Simulation summary

Crystal & Space group & Case & Method & Remark & Result \\
\hline
VPdTe₄ & Cm & ultrathin sheet, 1L & DFT (PBEsol) & - & density of states within about 0.2 eV of the Fermi level 0.830 states/eV per atom; largest spin moment on one atom 0.000 μB \\
Cs₂PdH₂ & Pnnm & (001) surface, 10.8 Å thick film & hybrid DFT (HSE06) & - & electron affinity 0.92 eV \\
Pt₂SnBi & P-6m2 & neutral nitrogen interstitial defect, 32-atom supercell, elemental reference states & hybrid DFT (HSE06) & doubtful: it includes the strain energy of another functional's geometry & formation energy 3.52 eV \\
LaAuGaAl₂ & Imm2 & (100) surface, 4.3 Å thick film & WC & - & work function 3.87 eV \\
ScMoC₂ & P6₃/mmc & (11-20) surface, 4.7 Å thick film & DFT (PBEsol) & - & work function 3.89 eV \\
CaMgPd & Pnma & - & vdW-DF3-opt1 & - & density of states within about 0.4 eV of the Fermi level 0.414 states/eV per atom \\
rocksaline MgMoN₂ & - & - & hybrid DFT (HSE06) & - & calculated band gap 1.26 eV \\
ordered Ta₀.₃₇₅Nb₀.₆₂₅P & Cm & bismuth at the phosphorus position (site 4 of 8), 1 of 16 replaced & hybrid DFT (HSE06) & - & substitution energy 4.25 eV \\